{"formula": "CaLa₂Ir", "sg": "R3m", "case": "at 4 GPa", "xc": "AM05", "density of states within about 0.2 eV of the Fermi energy [states/eV per atom]": 1.119, "mean Fermi speed [10⁵ m/s]": 2.706}
{"formula": "CuInGe", "sg": "F4̄3m", "xc": "LDA", "density of states within about 0.2 eV of the Fermi energy [states/eV per atom]": 0.257, "mean Fermi speed [10⁵ m/s]": 9.461}